First-principles data

Crystal	Space group	Case	Functional	Quadrupole coupling eQVzz/h of ⁶⁹Ga [MHz]	Field-gradient asymmetry η	Net spin on the atom (in its Voronoi cell) [electrons]	Net s spin on the atom (in its PAW sphere) [electrons]	Net p spin on the atom (in its PAW sphere) [electrons]	Net d spin on the atom (in its PAW sphere) [electrons]
α-gallium nitride	-	$\mathrm{F_{i}}$–$\mathrm{Ca_{Ga}}$ pair, charge -1, spin 1/2, about C1 symmetry, nucleus: Ga with 4 N at 1.95 to 2.04 Å and 1 F at 2.00 Å, 2.04 Å from the atom with the most spin	HSE06	24.0	0.52	-0.005	-0.003	-0.008	0.003
beta-gallium oxide	C2/m	$\mathrm{Re_{Ga}}$ center, charge +2, spin 1, on the Ga site with 6 O at a mean 2.00 Å, about C1 symmetry, nucleus: Ga with 6 O at 1.90 to 2.18 Å, 3.14 Å from the atom with the most spin	HSE06	12.4	0.71	0.011	0.007	0.005	0.001